We ran optB86b-vdW+U on LaMnSbO6 (P312) (-2% biaxial strain in the (10-10) plane) and found that its net moment is 0.3 μB/atom.
We ran PBEsol on Na2NiO2 (R-3m) and found that its net moment is 0.3 μB/atom.
When VSeBr (P2<sub>1</sub>/m, monoclinic) is calculated with rVV10, the net moment is 0.7 μB/atom.
We ran r2SCAN on B19 AuTi martensite and found that its net moment is 0.6 μB/atom.
When RuW (Pm-3m, cubic) (on the lattice of TiRu) is calculated with r2SCAN (remark: doubtful), the net moment is 0.6 μB/atom.
We ran rVV10 on Re4S5Se3 (P3m1) (on the lattice of W4S5Se3) and found that its net moment is 0.1 μB/atom.
We ran PBEsol on ZnNi<sub>2</sub>Pt (I-4m2, tetragonal) and found that its net moment is 0.3 μB/atom.
We ran HSE06 on MnBaCs<sub>2</sub>Br<sub>6</sub> (P-3m1, trigonal) and found that its net moment is 0.5 μB/atom.
When RuSrTeO<sub>6</sub> (P312, trigonal) (-1.6% uniaxial strain along [0001]) is calculated with PBEsol, the net moment is 0.2 μB/atom.
When CoBa<sub>2</sub>SbO<sub>6</sub> (Fm-3m, cubic) is calculated with LDA+U (remark: not the ground state), the net moment is 0.4 μB/atom.
When RuPbTeO<sub>6</sub> (P312, trigonal) is calculated with vdW-DF2, the net moment is 0.2 μB/atom.
When barium iron tantalate (Fm-3m, cubic) is calculated with PBEsol+SOC (remark: not the ground state), the net moment is 0.5 μB/atom.
We ran r2SCAN on AlAuV (Cmcm, orthorhombic) and found that its net moment is 0.9 μB/atom.
We ran PBEsol+SOC on Ni<sub>4</sub>W (I4/mmm, tetragonal) and found that its net moment is 0.2 μB/atom.
We ran LDA on VHfWO<sub>6</sub> (P312, trigonal) (remark: not the ground state) and found that its net moment is 0.3 μB/atom.
When FeNb<sub>5</sub> (P4/mmm, tetragonal) is calculated with HSEsol (remark: doubtful), the net moment is 0.0 μB/atom.
When FePdOTe (P4/nmm, tetragonal) (-1% uniaxial strain along [110]) is calculated with PBEsol, the net moment is 0.8 μB/atom.
We ran PBEsol on Fe2Ni3Au (P4/mmm) and found that its net moment is 1.2 μB/atom.
We ran LDA+SOC on AuAgCo<sub>4</sub>Hf<sub>2</sub> (I4/mmm, tetragonal) and found that its net moment is 0.2 μB/atom.
We ran HSE06 on AlCo<sub>5</sub> (Amm2, orthorhombic) (remark: doubtful: it relaxed to a cell whose proportions differ from the given one's by over 8%) and found that its net moment is 1.6 μB/atom.
When rhombohedral lanthanum iron oxide (-1% uniaxial strain along [0001]) is calculated with optB86b-vdW, the net moment is 0.7 μB/atom. When unstrained LaFeO3 (orthorhombic perovskite, Pnma) is measured, the saturation moment per atom is 0.0088 μB (single crystal, in a saturating field, weak ferromagnetic moment of canted antiferromagnet).
When In<sub>4</sub>Co<sub>2</sub>Fe (I4/mmm, tetragonal) is calculated with PBEsol (remark: doubtful), the net moment is 0.0 μB/atom.
When NiInF<sub>6</sub> (R-3, rhombohedral) (+1.5% uniaxial strain along [0001]) is calculated with PBEsol, the net moment is 0.1 μB/atom.
We ran r2SCAN on FeZn2 (Cmcm) and found that its net moment is 0.8 μB/atom.